Simulation summary

Q: What does GGA-PBEsol give for the band of the Ge-H stretch of GeH bonded to two Ge and two Si (one mode per cell) at the reacting site after the step GeH3* → GeH* + H2(g) (at two bonded surface atoms (Ge-GeH3 and Ge-H)) on otherwise hydrogen-covered silicon (110) face (1.3 nm² cell) (remark: the product may have lower forms)?
A: The ⟨d⟩ of the stretching bonds is 1.553 Å.

Q: What does rev-vdW-DF2 give for the band of the symmetric C-H stretch of CH3 bonded to Si (12 modes per cell) on α-cristobalite SiO2(101) with OSi(CH3)3 and OH surface densities of 2.4 and 2.4 nm⁻², respectively (1.6 nm² cell) (remark: one of several forms of this termination)?
A: The ⟨d⟩ of the stretching bonds is 1.103 Å.

Task: estimate the rev-vdW-DF2 result for the band of the O-H stretch of OH bonded to two Al (the 2nd highest in wavenumber of 3 such; one mode per cell) on amorphous Al2O3 surface carrying 7.2 × 10¹⁴ OH/cm² (1.1 nm² cell) (remark: one small patch, and a learned potential made the glass).
Answer: ⟨d⟩ of the stretching bonds 0.978 Å

Q: What does HSE06-D3(BJ) give for the band of the antisymmetric Si-N stretch of NH bonded to two Si (one mode per cell) at the reacting site after the step N-H* + SiMe3Cl → N-SiMe2Cl* + CH4 on β-Si3N4(0001) with 6.0 NH2 and 6.0 NH per nm² (1.5 nm² cell) (remark: the product may have lower forms)?
A: The ⟨d⟩ of the stretching bonds is 1.701 Å.

Task: estimate the GGA-PBEsol result for the band of the Ge-H stretch of GeH bonded to three Ge (12 modes per cell) on Ge(110), with one H on each top Ge atom (1.4 nm² cell).
Answer: ⟨d⟩ of the stretching bonds 1.552 Å

Task: estimate the GGA-PBEsol result for the band of the Hf-O stretch of OH bonded to Hf (one mode per cell) at the reacting site after the step O-H* + HfI4 → O-HfI3* + HI on hydroxyl-terminated monoclinic HfO2(-111) with 2.3 terminal and 2.3 bridged OH per nm² (1.3 nm² cell) (remark: the product may have lower forms).
Answer: ⟨d⟩ of the stretching bonds 1.997 Å

Q: What does r2SCAN+rVV10 give for the band of the O-H stretch of hydrogen-bonded OH2 bonded to Al (the 2nd highest in wavenumber of 6 such; one mode per cell) on AlN(0001) with a full mixed monolayer on the first-layer Al atoms (75% OH, 25% H2O) (1.0 nm² cell) (remark: the slab has an unscreened polarization field)?
A: The ⟨d⟩ of the stretching bonds is 1.003 Å and the HB length (H...O) is 1.72 Å.

Q: What does rev-vdW-DF2 give for the band of the C-H stretch of CH bonded to three C (3 modes per cell) at the reacting site after the step C-H* + SiMe3(NMe2) → C-SiMe3* + HNMe2 on diamond(111), with one H on each top C atom (0.9 nm² cell) (remark: the product may have lower forms)?
A: The ⟨d⟩ of the stretching bonds is 1.098 Å.

Task: estimate the GGA-PBEsol result for the band of the antisymmetric C-H stretch of CH3 bonded to C (2 modes per cell) at the reacting site after the step EtSH → SEt* + H* (EtSH dissociates at a bond to H) on pristine Co(0001) slab (0.8 nm² cell) (remark: the product may have lower forms).
Answer: ⟨d⟩ of the stretching bonds 1.104 Å

Task: estimate the rev-vdW-DF2 result for the band of the O-H stretch of hydrogen-bonded OH bonded to Si (3 modes per cell) at the reacting site before the step O-H* + SiMe3(NMe2) → O-SiMe3* + HNMe2 on 4H-SiC(0001), with one OH on each top Si atom (1.0 nm² cell) (remark: an idealized termination).
Answer: ⟨d⟩ of the stretching bonds 0.983 Å

Q: What does r2SCAN+rVV10 give for the band of the antisymmetric W-O stretch of O bonded to three W (the higher in wavenumber of 2 such; 8 modes per cell) on W(110), with half a layer of O in threefold hollows (2×1) (1.1 nm² cell)?
A: The ⟨d⟩ of the stretching bonds is 2.056 Å and the Cartesian interatomic force constant along the bond is 8.1 eV/Å².